As substituting for Si (As_Si) in tetragonal SiS₂ (space group I-42d, tetragonal) was studied in r2SCAN, against HSE06's band edges, where its As's donor level below the conduction-band bottom equals 2.26 eV, its defect's deepest level, from the nearer band edge equals 2.00 eV and its defect's acceptor level, above the valence-band top equals 2.20 eV.